DFT results

Crystal & Space group & Case & Functional & Remark & CQ(²⁵Mg) [MHz] & Site spin magnetisation (Voronoi-cell integration) [electrons] \\
\hline
MgO & Fm-3m, No. 225 & (Na_{Mg}–H_{i}) defect complex, charge -1, spin 1/2, about C3v symmetry, nucleus: Mg with 6 O at 2.05 to 2.11 Å, 3.55 Å from the atom with the most spin, mean of 3 alike & PBEsol on HSE06 geometries & this charge is never the stable one & -2.46 & 0.003 \\